Computed values

When a manganese dopant on a gallium site paired with a magnesium dopant on a gallium site (Mn_Ga–Mg_Ga) in wurtzite GaN (space group P63mc) (charge +1, spin 1, about Cs symmetry, nucleus: Ga with 4 N at 1.93 to 2.02 Å, 3.2 Å from the atom with the most spin, mean of 2 alike) is calculated with PBEsol on HSE06 geometries, the nuclear quadrupole coupling constant (NQCC) of gallium-69 is 25.9 MHz and the integrated spin magnetization in the atom's Voronoi volume is 0.012 electrons.

We ran HSE06 on a sulfur dopant on an oxygen site (S_O) in monoclinic Ga2O3 (charge +3, spin 1/2, on the O site with 3 Ga at a mean 1.91 Å, about C1 symmetry, nucleus: Ga with 5 O at 1.89 to 2.03 Å and 1 S at 2.51 Å, 2.51 Å from the atom with the most spin) (remark: this charge is never the stable one; the sign means little, as η is near 1) and found that its nuclear quadrupole coupling constant (NQCC) of gallium-69 is -10.7 MHz and its EFG asymmetry (V_xx − V_yy)/V_zz is 0.94.